Computed values

PtTe (space group R-3m), -0.8% biaxial strain in the (0001) plane; r2SCAN+D3(BJ); lowest optical phonon at the zone centre (negative if imaginary) 89.71 cm⁻¹
TiPtZn (space group P4/nmm); HSE06; lowest optical phonon at the zone centre (negative if imaginary) 83.42 cm⁻¹
Y4HfZrZn6 (space group C2/m); PBEsol; lowest optical phonon at the zone centre (negative if imaginary) 63.37 cm⁻¹
MgTaRh2 (space group Fm-3m); PBEsol; lowest optical phonon at the zone centre (negative if imaginary) 156.7 cm⁻¹
LaHfCu2 (space group P4/mmm), on the lattice of LaHfRh2; r2SCAN; lowest optical phonon at the zone centre (negative if imaginary) 64.77 cm⁻¹
Ni-Ga-Al compound NiGa2Al6 (space group P-62m, No. 189); r2SCAN; lowest optical phonon at the zone centre (negative if imaginary) 96.14 cm⁻¹
fluorite-type In2Pt; rVV10; lowest optical phonon at the zone centre (negative if imaginary) 122.7 cm⁻¹
ordered Ga0.4Al0.6Bi (space group I-4m2, No. 119); PBEsol; lowest optical phonon at the zone centre (negative if imaginary) 31.20 cm⁻¹